1. Ga3IrN20O56 in P1, #1: r2SCAN meta-GGA mean atomic volume 13 Å³ per atom
2. epsilon-indium(III) sulfide(0001) surface: r2SCAN+rVV10 E_surf 0.4 J/m^2
3. V3Ta2Ge(11-20) surface in P63/mmc, #194: r2SCAN meta-GGA E_surf 2.5 J/m^2
4. 4M-yttrium fluoroselenide: HSE06 hybrid DFT calculated direct gap Eg^dir 3.03 eV
5. TmFe6Sn6 in P6/mmm, (10-10) surface: r2SCAN meta-GGA E_surf 1.1 J/m^2
6. In2Ni3O8 in C2/m, #12: r2SCAN meta-GGA bulk modulus B 182 GPa
7. ordered Cd0.25Zn0.75Se in P-43m, #215: r2SCAN, with the LDA for the positron bulk positron lifetime 239 ps
8. Zn2Li2TeO6 in C2/m, #12: r2SCAN meta-GGA mean atomic volume 11 Å³ per atom
9. GaCu2La2 in Immm, #71: r2SCAN meta-GGA ρ 7.18 g cm⁻³, formation energy ΔEcp relative to the most competing phases 48 meV/atom, crystal binding energy relative to isolated atoms 4.04 eV atom⁻¹, total density of states (TDOS) at EF 0.95 per eV per atom
10. Sn7Mn5(0 0 1) surface in I4mm, #107: r2SCAN meta-GGA E_surf 0.7 J/m^2
11. beta-Ga2O3 in C2/m, interstitial Co: the study of a defect (r2SCAN, against HSE06's band edges) formation energy of the defect with the Fermi level at mid-gap, under growth conditions that favour it 1.85 eV, interstitial E_f at EF = Eg/2 (elemental chemical potential) 1.85 eV
12. VIn8Sc7Se16 in C2/m, #12: HSEsol highest magnetic moment on any atom 2.31 μB, saturation magnetisation μ_0M_s 0.04 T
13. In2CuAsS2 in I-4m2, #119: HSE06 hybrid DFT calculated direct gap Eg^dir 0.67 eV, calculated band gap in the presence of spin-orbit coupling 0.66 eV
14. PbTiO4 in I41md, (110) surface: r2SCAN meta-GGA E_surf 0.8 J/m^2
15. Ga2RhFe4(01-15) surface in R-3m, #166: r2SCAN meta-GGA E_surf 2.0 J/m^2
16. ordered CdSe0.8S0.2 in P3m1, #156: r2SCAN meta-GGA ρ 5.37 g cm⁻³, formation energy ΔEcp relative to the most competing phases 5 meV/atom, crystal binding energy relative to isolated atoms 2.61 eV atom⁻¹